DFT results

Compound  Case  Theory  Remark  Result
clean α-Al₂O₃(0001) surface  surface Al atom (bonded to 3 O, and to F of the adsorbate; 0.3 Å above the adsorbate-free surface's top heavy atom; one of 3 alike) beside intact adsorbed TiF4, coverage 0.73 per nm²  HSE06 ΔSCF on r²SCAN+rVV10 geometries  its lab check passed, but had no case like this; partly dissociated, with a bond stretched by over 18%  Al 2p3/2 CLS relative to the substrate component 0.53 eV
hydroxylated m-HfO₂(-111) slab with 2.3 singly coordinated and 2.3 bridge-bonded OH groups per nm² of surface  Al atom (in C3H7AlO; bonded to O, and to 3 O of the surface) of the adsorbed product of the step O-H* + O-AlMe(OiPr)* → (O)2Al(OiPr)* + CH4 (earlier: AlMe2(OiPr) monomer binds at O-H and loses Me as CH4), coverage 0.76 per nm²  r²SCAN ΔSCF on r²SCAN+rVV10 geometries  not checked against measurements; the product may have lower forms  relative Al 2p3/2 binding energy (zero at Al bonded to O and 2 C in gas-phase Me2AlOiPr) -0.76 eV; initial-state part of the Al 2p3/2 shift (relative to Al bonded to O and 2 C in gaseous AlMe2(OiPr)) 0.53 eV; final-state (screening) contribution to the Al 2p3/2 core-level binding-energy shift relative to Al bonded to O and 2 C in gaseous AlMe2(OiPr) -1.29 eV
bare (10-10) face of AlN  surface Al atom (bonded to H and 3 N; 0.1 Å below the adsorbate-free surface's top heavy atom) beside intact adsorbed SiH3(NMe2), coverage 1.08 per nm²  PBEsol ΔSCF on r²SCAN+rVV10 geometries  its lab check passed, but had no case like this; at best metastable, as a reacted form is lower  Al 2p3/2 CLS relative to the substrate component -0.15 eV
amorphous Si₃N₄ slab with 4.3 F/nm² and 4.3 NH/nm² on its surface  Al atom (bonded to 2 C and Cl, and to N of the surface) of intact adsorbed AlMe2Cl, coverage 0.86 per nm²  r²SCAN ΔSCF on r²SCAN+rVV10 geometries  not checked against measurements; one small patch, and a learned potential made the glass; the surface is metastable, as it has a lower form  Al 2p3/2 CLS (reference: Al bonded to 2 C and Cl in AlMe2Cl gas) -2.67 eV; initial-state Al 2p3/2 core-level binding-energy shift (reference: Al bonded to 2 C and Cl in gaseous AlMe2Cl) -1.46 eV; final-state effect on the aluminum 2p3/2 binding-energy shift relative to aluminum bonded to 2 C and Cl in gas-phase dimethylaluminium chloride -1.21 eV
bare Au(111) surface  Al atom (in C2H6Al; bonded to 2 C, and to 2 Au of the surface) of the adsorbed product of the step AlMe3 → AlMe2* + Me*, coverage 0.86 per nm²  RPBE ΔSCF on r²SCAN+rVV10 geometries  not checked against measurements; the real surface's full reconstruction is left out; the product may have lower forms  core-level Al 2p3/2 binding-energy shift (relative to Al bonded to 3 C in gaseous AlMe3, after adding the adsorbate-free surface's work function) -1.85 eV
(NH₂ + H)/Si(100)-(2×1) (one pair per dimer, all NH₂ on one side of the row)  Al atom (bonded to 3 C, and to N of the surface) of intact adsorbed AlMe3, coverage 0.85 per nm²  HSE06 ΔSCF on r²SCAN+rVV10 geometries  not checked against measurements  Al 2p3/2 binding energy shift relative to Al bonded to 3 C in gas-phase trimethylaluminum -3.14 eV
bare Ru(0001) surface  Al atom (bonded to 3 Ru of the surface) of the adsorbed product of the step AlMe2* → AlMe* + Me* (earlier: AlMe3 monomer dissociates at its bond to Me), coverage 0.99 per nm²  r²SCAN ΔSCF on r²SCAN+rVV10 geometries  not checked against measurements; one Me had left the Al atom beforehand, which the equation doesn't show; the product may have lower forms  core-level Al 2p3/2 binding-energy shift (relative to Al bonded to 3 C in gaseous AlMe3, after adding the adsorbate-free surface's work function) -2.36 eV; initial-state part of the Al 2p3/2 shift (relative to Al bonded to 3 C in gaseous AlMe3, after adding the adsorbate-free surface's work function) 1.74 eV; final-state (screening) part of the Al 2p3/2 shift (relative to Al bonded to 3 C in gaseous AlMe3, after adding the adsorbate-free surface's work function) -4.10 eV